Simulation summary

We ran HISS on an O vacancy near the interface of amorphous SiO2 on monolayer MoS2 (8.0 Å into the amorphous SiO2 from interface 1, total charge +1, reaction: Si-H-Si → Si-Si + H on a nearby anion) (remark: one path at one site in one model; may include a change elsewhere in the stack; not checked against measurements) and found that its forward reaction barrier is 2.74 eV.
When F on O's site next to N on O's site in HfZrO4 (Pc) (polar orthorhombic phase, Hf and Zr in alternate (001) planes, charge +1, spin 1/2, on the O site with 1 Hf and 2 Zr at a mean 2.11 Å and the O site with 2 Hf and 1 Zr at a mean 2.11 Å, about C1 symmetry, nucleus: Hf with 5 O at 2.04 to 2.20 Å, 1 N at 2.17 Å and 1 F at 2.31 Å, 2.17 Å from the atom with the most spin) is calculated with r²SCAN on HSE06 geometries (remark: this charge is never the stable one; the isotropic part lacks core polarization), the ¹⁷⁷Hf isotropic hyperfine parameter a_iso is -19.5 MHz and the ¹⁷⁷Hf anisotropic hyperfine parameter b (A∥ = a + 2b) is -0.79 MHz.
When an O atom (neighbours In at 1.97 Å (which has 5 O), In at 2.10 Å (6 O), In at 2.20 Å (5 O)) in a-InGaZnO (In:Ga:Zn = 10:1:1) (quenched structure 5, no defects, broadening of 1 eV, energy axis shifted so the ZnO peak matches experiment) is calculated with r²SCAN with a full core hole (remark: not checked against measurements; a learned potential made the glass), the O K-edge σ_abs at peak 1 of 3 is 0.77 Mb, the absolute height of the 2nd of 3 peaks in the oxygen K-edge absorption spectrum is 0.72 Mb and the O K-edge absorption cross section at the 3rd of 3 peaks is 0.57 Mb.
We ran r2SCAN on an H atom (neighbours Ga at 1.59 Å (which has 3 O), Zn at 1.84 Å (4 O); nearest O at 2.49 and 2.59 Å) at an O vacancy with one H 3.4 Å away (charge -1; as H on metal; the missing O was bonded to 2 Ga and 2 Zn; the metals nearest to the vacant site are Zn at 1.3 Å, Zn at 1.6 Å, Ga at 2.3 Å, In at 2.8 Å and Ga at 3.2 Å) in amorphous phase of InGaZnO4 (3 K/ps quench) (remark: such values missed their lab check, which had only other elements; a learned potential made the glass; it may ionize in a larger cell; metals trap two of the electrons, and in HSE06 such forms are almost never as stable as charge +1) and found that its C_Q(²H) is 0.086 MHz and its asymmetry parameter of the nuclear quadrupole interaction is 0.05.
We ran r2SCAN on substitutional Ru on the Ni sublattice at the NiAl(110)/bcc Ta(110) coincidence interface (area per solute 0.70 nm², surface cell ratio 2:3, relative rotation 0°, residual Ta strain 0.1% / 0.1%) (remark: not checked against measurements; an idealized interface, with no sites tried inside the Ta; the conductor would break within itself first) and found that its substitutional-solute segregation energy to the NiAl fracture surface from bulk NiAl (negative for favorable segregation) is 0.05 eV.
We ran PBEsol ΔSCF on r²SCAN+rVV10 geometries on an F atom (in C2F3; bonded to C; F-C 1.37 Å; one of 2 alike) of reacted hexafluorobutadiene (split into C2F3 (on N and Si), C2F2 (on N and Si) and F (on Si)) on clean (0001) surface of β-Si3N4 (adsorbed at a surface density of 0.67 × 10¹⁴ per cm²) (remark: not checked against measurements; the surface is metastable, as it has a lower form; other products may be lower; less sure, as electrons probably drifted into a level that the hole pulls down) and found that its E_B(F 1s) minus E_B of F bonded to C in gaseous C4F6 (F–C 1.31 Å) is -2.64 eV.
When the gas-phase dissociation SbMe2(OSiMe3)⁻ → SbMe2 + OSiMe3⁻ is calculated with ωB97M-V//ωB97X-D3(BJ) (remark: not checked against measurements; the ion is at best metastable), the fragmentation energy at 0 K is 0.78 eV.
When an O atom (bonded to 3 In; 2.97 Å from the defect) at an O vacancy holding one H (charge +1; as H on metal; the missing O was bonded to 2 In and 1 Ga; nearest metals Ga at 2.0 Å, In at 2.1 Å, In at 2.2 Å, In at 3.4 Å and In at 3.6 Å) in a-In-Ga-O (cation ratio In:Ga = 2:1) is calculated with r2SCAN (remark: such values missed their lab check; a learned potential made the glass; includes a lasting rearrangement of the glass), the ¹⁷O quadrupole coupling C_Q (eQV_zz/h) is 6.03 MHz and the asymmetry parameter of the nuclear quadrupole interaction is 0.47.